Calculated properties

DFT (r2SCAN) predicts that LaRhZr (P4/nmm) (remark: metallic, and in good metals electrons carry most of the heat) has a Pugh's ratio B/G of 4.08, a speed of sound (longitudinal) of 3.94 km/s, a speed of sound (transverse waves) of 1.69 km/s, an average elastic wave velocity vm of 1.91 km/s, a characteristic Debye temperature Θ of 196 K and a κph,min of 0.48 W/m·K.
r²SCAN+rVV10 gives CaI₈Rb₆ (R-3) an average electron effective mass of 0.37 m₀.